Crystal; Space group; Case; Method; Remark; Quadrupole coupling constant CQ(²⁷Al) [MHz]; Asymmetry parameter η
α-aluminum(III) oxide; R-3c; Cr_Al, charge +2, spin 1/2, about C1 symmetry, nucleus: Al with 6 O at 1.82 to 2.05 Å, 2.84 Å from the atom with the most spin; HSE06 hybrid DFT; the sign means little, as η is near 1; 2.79; 0.98